## quartz-type GeO2, +2.4% (0001) biaxial strain
LDA results
total energy per atom referenced to zero strain: 2.724 meV/atom
mean in-plane stress (negative in compression): 1.590 GPa

## Sn2Ti2SSe7 (P3m1, trigonal), uniaxial strain ∥ [11-20]: +2.4%, transverse dimensions constant
rev-vdW-DF2 results
total energy per atom referenced to zero strain: 3.874 meV/atom
σ (uniaxial, tension positive): 2.288 GPa

## cobalt iron oxide (CoFe2O4) (Fd-3m, cubic), +1.5% (001) biaxial strain
SevenNet-0 (machine-learned potential) results
total energy per atom referenced to zero strain: 2.241 meV/atom
mean in-plane stress (negative in compression): 2.119 GPa

## AuTe2I (Pmma, orthorhombic), -3% (001) biaxial strain
PBE results
total energy per atom referenced to zero strain: 8.978 meV/atom
mean in-plane stress (negative in compression): -1.525 GPa

## Ru5GeSi2 (P2/m), -3% biaxial strain in the (100) plane
PBE results
total energy per atom referenced to zero strain: 26.83 meV/atom
mean in-plane stress (negative in compression): -9.891 GPa

## indium sulfide (InS), 2D sheet, uniaxially strained in-plane by +0.8%, normal to a shortest lattice vector
r2SCAN results
total energy per atom referenced to zero strain: 0.389 meV/atom
uniaxial stress (tension positive): 0.473 N/m

## Ga2AlAs3 (Imm2), +2% uniaxial strain along [010]
PBEsol results
total energy per atom referenced to zero strain: 2.853 meV/atom
σ (uniaxial, tension positive): 2.029 GPa

## tin germanide (SnGe3) (R3m, rhombohedral), -1% (0001) biaxial strain
GFN1-xTB (tight binding) results
total energy per atom referenced to zero strain: 1.907 meV/atom
mean in-plane stress (negative in compression): -1.124 GPa

## Hg2SSe (Cm, monoclinic), (001)-plane biaxial strain: +2.4%, cell clamped out of plane
PET-OMAD-S (machine-learned potential) results
total energy per atom referenced to zero strain: 10.58 meV/atom
mean in-plane stress (negative in compression): 2.477 GPa

## CdHgSeTe (P3m1), -3% biaxial strain in the (0001) plane
TPSS results
total energy per atom referenced to zero strain: 12.98 meV/atom
mean in-plane stress (negative in compression): -2.114 GPa

## Ti2CGe MAX phase (P63/mmc), -1.5% uniaxial strain along [0001]
LAK results
remark: doubtful: it includes the strain energy of another functional's geometry
total energy per atom referenced to zero strain: 6.151 meV/atom

## SiGe3 (P-4m2), -3% biaxial strain in the (001) plane
HSE06 results
remark: doubtful: it includes the strain energy of another functional's geometry
total energy per atom referenced to zero strain: 28.51 meV/atom

## K2S2O4ClF (Pm, monoclinic), uniaxial strain ∥ [100]: -3%, transverse dimensions constant
PBEsol results
total energy per atom referenced to zero strain: 2.759 meV/atom
σ (uniaxial, tension positive): -1.238 GPa

## Zn2SSe (P-4m2, tetragonal), +2% (001) biaxial strain
PET-OMat-S (machine-learned potential) results
total energy per atom referenced to zero strain: 4.414 meV/atom
mean in-plane stress (negative in compression): 1.573 GPa

## gold copper manganese antimonide (AuCuMn2Sb2) (Cm, monoclinic), ε_[001] = +0.5%, uniaxial
MACE-MPA-0 (machine-learned potential) results
total energy per atom referenced to zero strain: 0.082 meV/atom
σ (uniaxial, tension positive): 0.253 GPa

## lonsdaleite Ge, ε_[11-20] = +3%, uniaxial
PET-OMAD-S (machine-learned potential) results
total energy per atom referenced to zero strain: 5.692 meV/atom
σ (uniaxial, tension positive): 2.633 GPa

## Ga4P3As (P-4m2, tetragonal), (001)-plane biaxial strain: -2.4%, cell clamped out of plane
SevenNet-l3i5 (machine-learned potential) results
total energy per atom referenced to zero strain: 12.61 meV/atom
mean in-plane stress (negative in compression): -4.118 GPa

## TiSi2O6 (C2, monoclinic), ε_[010] = -1%, uniaxial
rigid-ion Morse (force field) results
total energy per atom referenced to zero strain: 0.266 meV/atom
σ (uniaxial, tension positive): -0.587 GPa

## cubic perovskite CsCdCl3, +1.5% (001) biaxial strain
BLYP results
total energy per atom referenced to zero strain: 2.074 meV/atom
mean in-plane stress (negative in compression): 0.672 GPa

## FeCo4 (I4/mmm), +2% uniaxial strain along [100], other dimensions held
MEAM (force field) results
total energy per atom referenced to zero strain: 4.403 meV/atom
σ (uniaxial, tension positive): 5.933 GPa

## copper gallium aluminum oxide (Cu2GaAlO4) (P-3m1, trigonal), (0001)-plane biaxial strain: +2.4%, cell clamped out of plane
SevenNet-l3i5 (machine-learned potential) results
total energy per atom referenced to zero strain: 11.78 meV/atom
mean in-plane stress (negative in compression): 6.945 GPa

## indium antimonide (InSb), uniaxial strain ∥ [111]: +2.4%, transverse dimensions constant
rev-vdW-DF2 results
total energy per atom referenced to zero strain: 4.345 meV/atom
σ (uniaxial, tension positive): 1.574 GPa

## MnFeCoNi (P2/m), -0.75% biaxial strain in the (001) plane
MACE-MPA-0 (machine-learned potential) results
total energy per atom referenced to zero strain: 1.243 meV/atom
mean in-plane stress (negative in compression): -2.430 GPa

## delafossite PdCoO2, ε_[1-100] = -4.5%, uniaxial
CHGNet 0.3.0 (machine-learned potential) results
total energy per atom referenced to zero strain: 6.710 meV/atom
σ (uniaxial, tension positive): -4.598 GPa